First-principles data

With PBE, we obtain for a face-centered cubic platinum(111) slab (film thickness 4.6 Å) an average nearest-neighbor distance ⟨dNN⟩ of 2.805 Å, a film thickness measured between the outermost atomic centers of 2.314 Å and a minimum interatomic distance of 2.805 Å.